Calculated properties

Q: What does HSE give for Ga4MnZnS8 (C2, no. 5)?
A: The calculated Eg (direct) is 3.39 eV.

Task: estimate the r²SCAN result for Al2Co2La5 (Pbam, no. 55).
Answer: enthalpy of formation -0.21 eV/atom

Task: estimate the r²SCAN result for RuMg3Er2 (P4/mmm, no. 123).
Answer: 11 component of the elastic stiffness tensor in Voigt notation 125 GPa, 12 component of the elastic stiffness tensor in Voigt notation 22.5 GPa, 13 component of the elastic stiffness tensor in Voigt notation 40.0 GPa, 33 component of the elastic stiffness tensor in Voigt notation 57.4 GPa, 44 component of the elastic stiffness tensor in Voigt notation 45.8 GPa and 66 component of the elastic stiffness tensor in Voigt notation 26.5 GPa

Task: estimate the r2SCAN+rVV10 shifted to the HSE06 gap result for digallium tetraiodide (GaI2) (C2/m, no. 12).
Answer: static refractive index n(0) 2.21, high-frequency relative permittivity 4.86, optical constant n at 589 nm 2.39, static electronic birefringence 0.182, birefringence Δn at 589 nm 0.218 and photon energy hν at the 1 per micron onset of direct absorption 2.50 eV

Task: estimate the HSE result for SnUK2Te4 (P2/m, no. 10).
Answer: calculated Eg (direct) 1.23 eV

Q: What does r2SCAN+U give for CrHoTeO6 (P-31c, no. 163)?
A: The ⟨μ_spin(Cr)⟩ including induced moments is 3 μ_B.

Q: What does r2SCAN+U give for GaMn2ZnO6 (P1, no. 1)?
A: The bulk modulus is 200 GPa.

Q: What does r²SCAN give for Fe3Ca2B5 (C2, no. 5)?
A: The Bader volume averaged over Ca sites is 13.2 Å³, the Bader volume averaged over Fe sites is 12.8 Å³ and the Bader volume averaged over B sites is 11.2 Å³.

Q: What does r²SCAN give for GaAg2Sc (P63/mmc, no. 194)?
A: The calculated bandgap is 0.00 eV.

Q: What does r²SCAN give for Au3Ba2Ge (Pmm2, no. 25)?
A: The elastic shear modulus is 18.1 GPa, the elastic modulus (E) is 48.6 GPa, the Poisson ratio is 0.34, the ρ is 9.21 g/cm³, the bulk modulus (K) is 46.4 GPa and the AU is 0.86.

Q: What does HSE give for WSiO5 (C2/c)?
A: The calculated Eg (direct) is 3.86 eV, the calculated energy gap including spin-orbit interaction is 3.80 eV and the calculated min. direct gap (incl. SOC) is 3.80 eV.

Q: What does r2SCAN+rVV10 give for Sr8AsN4 (C2/m, no. 12)?
A: The elastic shear modulus is 15.9 GPa, the elastic modulus (E) is 41.5 GPa, the Poisson ratio is 0.30, the ρ is 3.73 g/cm³, the bulk modulus (K) is 34.1 GPa and the AU is 1.7.

Task: estimate the r2SCAN with spin–orbit coupling result for Nb2SiTe4 (P21/c, no. 14).
Answer: valence-band spin splitting 0.00 meV, valence-band spin-splitting constant 0.00 eV Å, conduction-band spin splitting 0.00 meV and k-linear conduction-band spin-splitting coefficient 0.00 eV Å

Task: estimate the r²SCAN result for Pd7As (Fm-3m, no. 225).
Answer: enthalpy of formation -0.12 eV/atom

Q: What does r2SCAN+U give for manganic carbonate (Mn2(CO3)3) (P-1, no. 2)?
A: The volume per atom is 13.9 Å3/atom.

Q: What does r²SCAN give for Sc6SbAs2P3 (C2/m, no. 12)?
A: The nearest-neighbour bond length d(Sc–P) is 2.62 Å, the nearest-neighbour bond length d(Sc–As) is 2.73 Å and the nearest-neighbour bond length d(Sc–Sb) is 2.85 Å.